r²SCAN predicts that TaSiAs [#129] has a density of states N(E) averaged over approximately E_F ± 0.2 eV of 0.235 states/eV per atom.

r²SCAN predicts that the (11-20) surface plane of NaCrSe2 [#166] (d_slab = 3.7 Å) has an average nearest-neighbour interatomic distance of 2.530 Å, a film thickness (nucleus to nucleus) of 2.096 Å and a shortest interatomic distance of 2.408 Å.

PET-MAD-S 1.6 (machine-learned potential) predicts that the (311) surface plane of Rh (d_slab = 4.6 Å) has a surface energy γ of 2.68 J/m².

rev-vdW-DF2 predicts that a 2D sheet of HfTaSn2S8 [#10] (1 layer thick) (remark: doubtful: it includes the strain energy of another functional's geometry) has a heat of formation of -0.86 eV atom⁻¹.

PBE+D3(BJ) gives a sheet of PtAsBr [P3m1] (3 layers) (remark: doubtful: the gap is so narrow that the bands may be crossed or inverted) a calculated energy gap of 0.14 eV.

PET-OMat-S (machine-learned potential) predicts that Cs3TlSn2Cl12 [#115] has a mean atomic volume of 33.4 Å³/atom.

RPBE gives the (100) surface plane of VNbO4 [#44] (d_slab = 7.9 Å) an electron work function of 4.01 eV.

rSCAN predicts that a neutral Zr interstitial in ZrO2 [P42/nmc] (24-atom cell, O-rich) (remark: doubtful: it includes the strain energy of another functional's geometry) has a formation enthalpy of 14.63 eV.